[ωB97X-D3(BJ)] gaseous RuH2Cl, name: chlorodihydridoruthenium (remark: a species has a lower, rearranged form): zero-point energy E_ZP = 0.416 eV
[transition-state theory on r²SCAN+rVV10] H-covered Si(001)-2×1, strained by +1.5% in its plane, reaction Si2H6(g) + H* → SiH3* + SiH4(g) (exchange with a surface group; the molecule's Si atom gives one of its own H atoms to the leaving group, and takes the surface's) at a surface Si atom, in-plane supercell area 2.44 nm² (remark: not checked against measurements): log₁₀ of the rate of crossing the barrier from the gas, per free site, in s⁻¹, at p = 1 Torr and T = 400 °C = -9.5, log₁₀ of the rate of crossing the barrier from the gas, per free site, in s⁻¹, at p = 1 Torr and T = 600 °C = -6.7, log₁₀ of the rate of crossing the barrier from the gas, per free site, in s⁻¹, at p = 1 Torr and T = 800 °C = -4.9, log₁₀ of the rate of crossing the barrier from the gas, per free site, in s⁻¹, at p = 1 Torr and T = 1000 °C = -3.7, log10 of the surface reaction rate constant in s⁻¹, starting from the adsorbed state, at 400 °C = -1.3, log10 of the surface reaction rate constant in s⁻¹, starting from the adsorbed state, at 600 °C = 1.9
[HSE06] substitutional H_O in the a-SiO₂-based stack between TaN(001) electrodes, O excess 4.0 nm⁻², d = 2.6 Å from the electrode's outermost plane, interface 1, 1 Si + 1 Ta coordination, 8.0×10¹³ cm^-2 (remark: one site in one model; only its sign was checked against measurements): ΔΦ_e, positive for increasing effective work function = -0.23 eV
[ωB97M-V//ωB97X-D3(BJ)] gas-phase ion-pair formation e⁻ + Mo(iPrCp)H → MoH⁺ + iPrCp⁻ + e⁻ (remark: not checked against measurements; a ground state's spin is unsure): thermochemical threshold at 0 K = 8.89 eV
[r2SCAN] β-silicon nitride, Oᵢ defect, total magnetization (μB): 1 for q = -1, 0 for q = -2 (remark: one charge is never the lowest (negative U); from an extrapolated curve; such values missed their lab check): E_rel (q = -1, from the q = -2 geometry) = 2.22 eV
[r²SCAN+rVV10] hydrogenated a-SiCN containing 39 atom % H (Si₃₆N₂₂C₂₈H₅₄ supercell), one NH3 molecule, at the limiting aperture of a single model cell, centered 1.9 Å from the closest atom of the undeformed glass, with a nearest contact of 2.02 Å from diffusant N to network H (remark: not checked against measurements; the glass is a bond-switching model): permeation barrier (highest point on the lowest-barrier path through the glass, relative to the free gas) = 0.21 eV, E_TS − E_min for diffusion (TS: highest point of the easiest path through the glass, min: lowest-energy site) = 0.82 eV, zero-point contribution to the permeation barrier = 0.09 eV
[r2SCAN] wurtzite GaN with 33.3% Sc on the cation sublattice, (0001) layer biaxially strained by 0%, one Ga₃₂Sc₁₆N₄₈ quasirandom cell, no configurational averaging (remark: the same calculation in r2SCAN+rVV10 missed its lab check): ε_xx^∞ (x ⊥ c) = 5.73, ε_∞ parallel to c = 5.91
[r²SCAN-D4/SMD//B3LYP-D4] wet-etch step in which aqueous F⁻ breaks the Sn-O bond of the SnO₂ cluster model Sn(OH)₃-OSn(OH)₃, 3 further explicit waters, etchant at 1 mol/L, a second alternative to the lowest path found, a path on which the metal first binds the new group (remark: this method missed its lab check; the metal has fewer neighbors than in many solids, so may react far more easily than its film; the metal may hold too few waters; ωB97M-V's barriers on metals are below measured ones; forms with a further bridge, which can be much lower, were left out): Δ‡G at 25 °C (greatest increase from the reactants or any preceding local minimum) = 51.1 kJ mol⁻¹